According to rev-vdW-DF2//r²SCAN+rVV10, the etch step Cl2(g) → Cl (on a further Ge) + Cl (on a further Ge), with the surface's Ge-Ge and Ge-Ge parted, and Ge-H formed (the first reaction of Cl2 near the Ge-Ge back bond of (*Ge)2GeCl2; once the site has reacted with 1 HCl) on Ge(111), with one H on each top Ge atom (1.25 nm² cell) (remark: r2SCAN+rVV10 missed its lab check on barriers; a lower path may exist; another bond may react more easily) has an activation energy E_a with respect to the adsorbed reactant state of 0.33 eV, an E_TS (relative to separated reactants) of -0.01 eV, a backward activation energy E_a,b of 1.08 eV and an effective barrier (largest energy rise from an earlier to a later state along the pathway) of 0.33 eV.
At the HSE06 level, C on O's site in α-Al2O3 (space group R-3c) (net spin 0 μB at charge +6 and 1 μB at charge +5, in a metastable form at charge +6) (remark: it has rearranged away from the named sites; one charge is never the lowest (negative U); the same atoms are lower as another defect; an unsure charge correction; such energies were too low in their lab check) shows a vertical photoluminescence energy for electron capture at charge +6 of 4.58 eV and a vertical photoionization energy for hole emission from charge state +6 of 3.53 eV.
At the harmonic transition-state theory on optB88-vdW//rev-vdW-DF2 level, HCOOH(ads) → HCO(ads) + OH(ads) on EtCp-precovered Mo(110) (2.3 (EtCp) per nm²) (slab cell with a surface area of 1.75 nm²) (remark: the same calculation in rev-vdW-DF2 missed its lab check on clean surfaces' barriers; any barrier to entering the layer is left out) shows a base-10 logarithm of the reaction probability per incident gas molecule at 300 °C, if not blocked by the layer of 0.0.
According to r2SCAN, Li on Ga's site next to a vacancy of O in beta-Ga2O3 (space group C2/m) (on the Ga site with 4 O neighbours at a mean 1.84 Å and the O site with 3 Ga neighbours at a mean 1.91 Å, net spin 2 μB at charge +2 and 1 μB at charge +1) (remark: one charge would lose its carrier to a band; from an extrapolated curve; such values missed their lab check) has a Franck–Condon relaxation energy in charge state +2 after a vertical transition from charge state +1 of 0.68 eV and a Huang–Rhys factor in charge state +2, starting from the geometry of charge state +1 of 16.
At the PBEsol level, boron interfacial diffusion at the coincidence-lattice interface of Rh(111) against O-terminated SiO₂ α-quartz (0001) (coincidence-site match of 13:4 surface cells, θ = 13.9°, SiO₂ strain -1.5%, -1.5%) (remark: the same calculation in r2SCAN missed its lab check; an idealized interface; metastable, as the host can rebuild around the defect; some host atoms leave their sites in the lowest form) shows an E_seg relative to the most stable bulk Rh site (negative = bound) of -3.02 eV.
At the r²SCAN + T-matrix level, Mg on a lattice site in cubic diamond (C) (defect charge of -2) (remark: not checked against measurements) shows a lowest phonon scattering resonance frequency (sharp or broad) from phase-shift analysis of 9.5 THz.
At the r²SCAN+rVV10 level, the reaction La-O + HCl → La-Cl + H-O of one molecule with one La-O bond in La₂O₃ (amorphous) (representative La–O bond of 2.46 Å, attacked La 7-coordinated by O, leaving O bonded to 4 La at 104°, 106° and 135° to the bond, product state) (remark: a learned potential made the glass; other bonds change too; the molecule falls apart with no barrier; the attacked bond doesn't fully break) shows a r(La_attacked–O_leaving) of 2.58 angstrom, an interatomic distance from the attacked La center to the Cl of the reacting molecule of 3.29 angstrom, a separation between the incoming molecule's Cl and the transferred H of 2.56 angstrom and a distance of the transferred hydrogen atom from the leaving oxygen atom of 0.97 angstrom.
According to r²SCAN+rVV10, the etch step (*Si)2(*SiF)CF + F(g) → (*Si)(*SiF)CF2 + *Si• (F• breaking the C-Si back bond, from the C side; C in place of the reacting Si atom) on Si(100)-(2×1):F with one F on each dimer atom (1.18 nm² slab cell) has an equilibrium length of the newly formed C-F bond in the optimized product structure of 1.40 angstrom.
According to DD-r²SCAN, Al on Si's site in ZrSiO4 (space group I41/amd) (net spin 2 μB at charge +1 and 1 μB at charge 0) (remark: the same atoms are lower as another defect; from an extrapolated curve; such values missed their lab check) has a Franck–Condon relaxation energy in charge state +1 after a vertical transition from charge state 0 of 1.24 eV and a Huang–Rhys factor in charge state +1, starting from the geometry of charge state 0 of 29.
At the HSE06 + a hydrogenic model with r²SCAN's band mass level, an interstitial K atom in greenockite (CdS) (remark: a lower state may be missing; this method missed its lab check) shows a (1+/0) donor level above the valence band of 2.20 eV and a (1+/0) donor level below the conduction band of 0.03 eV.
At the LAK on r²SCAN geometries level, an O atom (bonded to 4 In; 2.34 Å from the defect) at interstitial H (charge -1; as a hydroxyl; nearest metals In at 2.6 Å, In at 2.7 Å, In at 2.8 Å, In at 2.8 Å and In at 2.9 Å) in a-In₂O₃ (remark: such values missed their lab check; a learned potential made the glass; metals trap two of the electrons, and in HSE06 such forms are almost never as stable as charge +1; includes a lasting rearrangement of the glass) shows a ¹⁷O quadrupolar coupling constant C_Q of 1.74 MHz.
According to G0W0 from r²SCAN + r²SCAN relaxation energies, a Pb atom occupying a Hf lattice site in HfZrO₄ (space group #4) (ordered phase of the alloy) (remark: spin-orbit coupling matters here, and is left out; the host's gap may be too narrow; not converged with the cell's size; not checked against measurements) has a (0/2−) transition level above the valence band of 2.95 eV.
According to r²SCAN+rVV10, OH adsorbed on bare Ag(111) (coverage 0.87 per nm², intact) (remark: this method missed its lab check) has a binding energy to the surface (negative if bound) of -2.70 eV.
According to r2SCAN, an O atom (neighbours Ga at 1.87 Å (which has 5 O), Ga at 1.92 Å (4 O), In at 2.33 Å (6 O), In at 2.45 Å (6 O); 1.84 Å from the defect) at an O vacancy (charge +2; the missing O was bonded to 3 In and 1 Ga; nearest metals In at 2.1 Å, Ga at 2.4 Å, In at 2.5 Å, In at 2.7 Å and Ga at 3.3 Å) in non-crystalline In-Ga oxide of metal composition In:Ga = 3:1 (remark: such values missed their lab check; a learned potential made the glass) has a ¹⁷O quadrupolar coupling constant C_Q of 5.08 MHz and an EFG asymmetry parameter η of 0.28.
At the r2SCAN level, Se on As's site at the Ga core of the Lomer edge dislocation in GaAs (space group F-43m) (Burgers vector 1/2⟨110⟩, line along ⟨110⟩, glide plane (001), core structure: 5/7 ring, one defect per 16.0 Å of line) (remark: the crystal between the cell's cores is strongly sheared) shows a Se nearest-neighbour distance at the dislocation core (q = +1) of 2.44 angstrom, a Löwdin charge on Se at the dislocation core in charge state +1 of 0.02 e, a core-centre distance of the minimum-energy site, charge +1 of 3.5 angstrom and an excess Voronoi volume, in the undecorated dislocation core, of the lowest-energy site for defect charge +1 of -6.0 %.
At the HSE06 level, a Ti atom occupying a Hf lattice site adjacent to an interstitial H atom in polar orthorhombic HfO₂ (space group #29) (charge 0, spin 1/2, about C1 symmetry, nucleus: Ti with 7 O at 2.08 to 2.34 Å and 1 H at 2.30 Å, part of the defect and with the most spin) (remark: transition-metal guests' couplings missed their lab check; much of the isotropic part may be the PAW potential's error; the electron may be partly the host's own; the orbital term is left out, and may be large) shows a smallest-magnitude principal value of the ⁴⁷Ti hyperfine tensor of 18.4 MHz, a ⁴⁷Ti principal hyperfine coupling constant (intermediate in magnitude) of 37.2 MHz, a ⁴⁷Ti hyperfine matrix eigenvalue with the largest absolute value of 80.1 MHz and a core spin-polarisation contribution to the ⁴⁷Ti Fermi contact term of 62.0 MHz.
At the r²SCAN ΔSCF on HSE06 geometries level, an O atom (bonded to 1 H at 1.00 Å, 2 Hf at 2.12 to 2.56 Å and 1 Zn at 2.17 Å; bonded to the added H; 1.0 Å into the amorphous HfO2 from the interface) at Al on In's site with added H (charge +1; 0.6 Å into the amorphous In3GaZn2O8 from the interface) in a stack of a-HfO₂/a-In₃GaZn₂O₈ stack (remark: atoms' shifts narrowly missed their lab check; one small model of the interface) shows a ΔE_B(O 1s) referenced to the average line position inside the a-HfO₂ layer without the defect of 1.20 eV.
According to PBEsol, randomly distributed substitutional Sn on Al sites in Al (space group #225) (defect-to-lattice-site ratio 12.0:100) has a theoretical density of 3.58 g/cm3 and a volumetric strain with respect to the ideal crystal with an equal number of sites (error bar of at least 0.5 percentage points) of 8.7 %.
According to RPBE on rescaled r²SCAN geometries, the bound B–vacancy pair, with the vacancy on the C site, in VC (space group #225) (6-fold V-coordinated B, relative to the defect-free host, chemical potentials of α-rhombohedral B and pure C) (remark: not checked against measurements; run without spin, though r2SCAN would give the crystal moments) has a solution energy without ZPE correction of 0.15 eV.
According to rev-vdW-DF2, the splitting of Al(CH₃)₃* into Al(CH₃)₂* and CH₃* on the aluminum-terminated (110) face of Al₃Ta already carrying 5.7 adsorbed iodine atoms per square nanometer (slab cell with a surface area of 1.4 nm²) (remark: this method missed its lab check on clean surfaces' barriers; only an estimate, as no saddle converged; it binds differently on the clean surface; the clean surface's value is doubtful) has a transition-state destabilization relative to the clean surface, both energies referenced to the gas (positive = less stable) of 0.60 eV.
At the r²SCAN ΔSCF on r²SCAN+rVV10 geometries level, an I atom (bonded to 2 Ni of the surface) of reacted TiI4 (split into I2Ti (on Ni and Si), I (on Si) and I (on Ni)) on bare NiSi(010), in the setting Pnma, whose b is the shortest axis (coverage 0.89 per nm²) (remark: its lab check passed, but had no case like this; the thin slab distorts; the surface is metastable, as it has a lower form; other products may be lower) shows an I 3d5/2 binding energy (referenced to the Fermi level, calibrated to one measured line) of 618.88 eV.
At the PBEsol level, Mnᵢ migration in zinc-blende SiGe (an ordered alloy, path: the lowest for long-range travel, charge 0) (remark: an unconfirmed saddle; not checked against measurements) shows a minimum eigenvalue of ΔP_ij = P_ij(saddle) − ⟨P_ij(ground state)⟩, averaged over orientations, P being the elastic dipole tensor (positive for expansion) of 1.5 eV, an intermediate principal value of the saddle-point elastic dipole tensor relative to the orientation-averaged ground state (positive = expansive) of 2.8 eV and a highest principal value of the activation elastic dipole tensor (saddle point minus orientation-averaged ground state, positive for expansion) of 3.7 eV.
According to PBEsol on rescaled r²SCAN geometries, a pair of substitutional Mn and Ti atoms on the Cu sublattice of Cu (space group #225) (supercell of 108 sites, pair distance 4.40 Å, ideal sites 4.37 Å apart, 2 shared host neighbours) (remark: the same calculation in r2SCAN missed its lab check on indium's pairs in Cu and Ag) has an E_bind (> 0 attractive, < 0 repulsive) of 0.044 eV.
At the LDA on r²SCAN+rVV10 geometries level, a free-standing (-111) slab of monoclinic (P21/c) Hf₀.₅Zr₀.₅O₂ with 6 cation layers (Hf and Zr in alternate planes, bare, doped with 1 Ce for Hf per 44 Å² cell, dopants in the second cation layer) (remark: not checked against measurements) shows an E_sol per Ce (fluorite CeO₂ → monoclinic HfO₂) of 0.762 eV per Ce and a change in vacuum-level discontinuity on dopant incorporation (surface near the dopants minus remote surface) of -0.04 eV.
At the rev-vdW-DF2 level, the elementary step SiClN(C(CH₃)(NCH₃))(CH₃)* → SiCl* + Me-amd* on CoSi₂(110) with mixed Co/Si termination (Me-amd: N,N'-dimethylacetamidinate) (remark: not checked against measurements) shows a surface reaction energy ΔE, each adsorbate in its own cell of -0.54 eV.
At the HSE06 ΔSCF on r²SCAN+rVV10 geometries level, an N atom (in CuH3N2; bonded to H, N and Cu) of the adsorbed product of the step O-Cu(hfac)* + N2H4 → O-Cu(NHNH2)* + Hhfac (earlier: Cu(hfac)2 binds at O-H and loses hfac as Hhfac) on (101) surface of α-cristobalite SiO₂ with a single-silanol density of 4.9 nm⁻² (surface coverage 0.61 nm⁻²) (remark: not checked against measurements; the product may have lower forms; less sure, as electrons probably drifted into a level that the hole pulls down; about the mean of a spin-split line) shows a ΔE_B(N 1s) relative to N coordinated by 2 H and one N in N₂H₄ gas of 0.24 eV.
At the LAK on r²SCAN geometries level, a Zn atom (bonded to 5 O; 2.46 Å from the defect) at two interstitial H from a split H2 (charge 0; as one H on metal and a hydroxyl; the metals nearest to either H are Zn at 1.6 Å, Ga at 2.4 Å, Zn at 2.5 Å, Ga at 2.6 Å and Zn at 2.7 Å) in underdense amorphous InGaZnO₄ of density 5.53 g/cm³ (remark: such values missed their lab check; a learned potential made the glass) shows a ⁶⁷Zn quadrupolar coupling constant C_Q of -16.5 MHz.
At the r²SCAN+rVV10 level, a top Ni atom (originally bonded to 5 Cl) carrying 2 NH2 (the surface has 2 Cl fewer) on NiCl₂(10-14) facet (1.44 nm² slab cell) shows a Bader charge q of the nickel atom of 1.12 e, a sum of the Bader charges of the ligands of -0.91 e, an outward relaxation of the Ni atom of -0.03 angstrom, a smallest bond length linking the nickel atom to the surface of 2.34 angstrom and a number of bonds still linking the Ni atom to the surface of 3.
According to r²SCAN+rVV10 on rev-vdW-DF2 geometries, an ordered monolayer of the carboxylic acid C9H18O2 (R-COOH → RCOO* + H*, R = octyl, H* on a surface anion) on adsorbate-free rutile-type GeO₂(110) (remark: not checked against measurements; sensitive to the slab's thickness; a small difference, which magnifies errors) has an incremental reaction energy per added molecule (2.80 → 3.74 nm⁻², negative if exothermic) of -2.6 eV.
At the PBE0-D3(BJ)/SMD//B3LYP-D4 level, the rupture of the B–O bond of B(OH)₂-OSi(OH)₃ (a molecular model of borosilicate glass) by the HF₂⁻ anion in water (microsolvated by 4 extra waters, 1 mol/L etchant, associative route) (remark: this method missed its lab check) shows an activation free energy at 25 °C (largest rise from the reactants or any earlier minimum) of 37.6 kJ/mol and a per-bond log10 TST rate (rate in s⁻¹) for 1 M etchant at T = 25 °C of 6.2.
At the B2GP-PLYP-D3(BJ)//ωB97X-D3(BJ) level, the gas-phase dissociative electron attachment e⁻ + MgCp(OSiMe3) → Mg(OSiMe3) + Cp⁻ (remark: not checked against measurements) shows a thermochemical threshold E_th(0 K) of 1.72 eV.
According to rev-vdW-DF2, the reaction Rh(MeCp)(chd)* → Rh(cyclo[C(CH2)CHCHCHCH])(chd)* + H* on Rh(211) precovered with 1.7 (MeCp) per nm² (1.78 nm² cell, chd: 1,3-cyclohexadiene) (remark: this method missed its lab check on clean surfaces' barriers; an adsorbed state may be short-lived; the layer has a lower arrangement that the search missed) has an activation energy (E_a) relative to the adsorbed reactant state of 0.63 eV.